Within SevenNet-l3i5 (machine-learned potential), V2WTa2 in R-3m is found to have a VRH shear modulus G of 43.54 GPa, a Young's modulus E in the Hill approximation of 122.7 GPa, an elastic tensor component C$_{11}$ of 278.8 GPa, an elastic tensor component C$_{12}$ of 189.5 GPa, an elastic tensor component C$_{13}$ of 199.3 GPa and an elastic tensor component C$_{33}$ of 286.3 GPa. Within r²SCAN, cubic SnFeMnTa in F$\bar{4}$3m is found to have a heat of formation of 0.08 eV atom⁻¹.